Calculated properties

Crystal, Space group, Case, Functional, Result
La2CdO4, Fd-3m, -, HSE, computed least direct gap 3.60 eV; computed band gap with spin-orbit coupling 3.33 eV; density 5.95 g/cm³; energy above competing phases 177 meV/atom
Mg3Ta2O8, C2/c, -, HSE, computed least direct gap 6.28 eV; computed band gap with spin-orbit coupling 6.23 eV
Rb2LiTlCl6, Fm-3m, -, HSE, computed band gap 2.9 eV
Fe11Ir5, P4/mmm, -, r²SCAN, energy of the cheapest swap of two unlike atoms 0.05 eV
Ta₅Si₃N, P6₃/mcm, -, r²SCAN, bulk modulus 241 GPa
orthorhombic LaInO₃, Pnma, -, r²SCAN, density 7.12 g/cm³; energy above competing phases -31 meV/atom; cohesive energy 5.77 eV/atom
Bi₇FeAl₈(BO₃)₁₆, C2, -, r²SCAN, volume 14 Å³ per atom
In₂Ga₃P₃S₃(010) surface, Pmm2, -, r²SCAN, surface energy 0.5 J/m²
Ag3(NO3)Se, P213, -, r2SCAN+rVV10, volume 16 Å³ per atom
HfCoSi, Pnma, -, r²SCAN, volume 14 Å³ per atom
ordered PbZr₀.₇₅Ti₀.₂₅O₃, I4mm, oxygen monovacancy (V(O)), "r2SCAN, against HSE06's band edges", "O vacancy's donor level below the conduction-band bottom 0.61 eV; defect's deepest level, from the nearer band edge 0.61 eV"
LaIr₂Ge₂, P4/nmm, -, r²SCAN, energy of the cheapest swap of two unlike atoms 1.75 eV